First-principles data

We ran DFT-r2SCAN on CdAl$_4$As$_4$S (Cm) and found that its net magnetic moment μ is 0.0 μB per atom.
When Hf2Zr2O (C2/m) is calculated with DFT-r2SCAN, the net magnetic moment μ is 0.0 μB per atom.